Computed values

ErUPt6 in P4/mmm, tetragonal was studied in r²SCAN+rVV10 (remark: 4f moments left out; the magnetic order is undecided), where its largest atomic moment equals 1.61 μB, its magnetisation equals 0.00 T, its size of the spin polarisation at Fermi level equals 0.00 % and its lead of parallel spins over the best other order equals -4 meV per magnetic atom.
Within r²SCAN, from the optical spectrum, Fe2BiO in I41/amd is found to have a plasma energy of the free electrons of 2.49 eV.
Within DFT (r2SCAN), ZrNbN in P4/nmm, tetragonal is found to have a formation energy of -1.26 eV per atom.
Within Boltzmann equation in r²SCAN, with K's mass set to 23, KTa3O8 in P21/c (temperature: 300, mass of: K, mass: 23.0) is found to have a mean lattice thermal conductivity at 300 K by the Boltzmann equation in r2SCAN, with one element's mass changed of 2.10 W/(m K), a lattice thermal conductivity in its best direction at 300 K by the Boltzmann equation in r2SCAN, with one element's mass changed of 3.28 W/(m K), a lattice thermal conductivity in its worst direction at 300 K by the Boltzmann equation in r2SCAN, with one element's mass changed of 1.33 W/(m K), a ratio of the best direction's lattice thermal conductivity to the worst's at 300 K by the Boltzmann equation in r2SCAN, with one element's mass changed of 2.46, a mean lattice thermal conductivity with one isotope of each element at 300 K by the Boltzmann equation in r2SCAN, with one element's mass changed of 2.10 W/(m K) and a mean width of the phonons, as a share of their frequency, at 300 K by the Boltzmann equation in r2SCAN, with one element's mass changed of 2.41 %.
Within DFT (r2SCAN), ThNbC2 in Pnma, orthorhombic is found to have a coherence length without defects in r2SCAN of 345 nm, a London penetration depth without defects in r2SCAN of 84 nm, a product of λ and the phonons' mean square energy in r2SCAN of 703 meV², a logarithmic mean energy of the phonons that couple in r2SCAN of 30.3 meV and a thermodynamic critical field at 0 K of 9 mT.
Within DFT (r2SCAN), YVFe11 in Imm2, orthorhombic is found to have a density of 7.24 g/cm³, an energy above competing phases of 27 meV/atom, a cohesive energy of 4.65 eV/atom and a states at Fermi level of 0.43 per eV per atom.
Within r²SCAN+U, NaTlNiF6 in P-31c is found to have a density of 5.36 g/cm³ and an energy above competing phases of 32 meV/atom.
NaCuHfSe3 in Pnma was studied in DFT (r2SCAN), where its density equals 6.24 g/cm³, its energy above competing phases equals -20 meV/atom and its cohesive energy equals 4.38 eV/atom.